{"compound": "monoclinic HfO2(001) on amorphous SiO2", "system": "Hf atom (bonded to 5 O at 1.89 to 2.25 Å and 1 H at 2.01 Å; bonded to the added H; 1.2 Å into the monoclinic HfO2 from the interface) at interstitial H (charge -1; 0.4 Å into the monoclinic HfO2 from the interface) in a stack", "method": "r2SCAN ΔSCF on HSE06 geometries", "remark": "atoms' shifts narrowly missed their lab check; one small model of the interface; the frozen core made Hf's shifts 21% too large in test molecules", "Hf 4f core-level shift relative to the same atom in the defect-free structure [eV]": -0.59}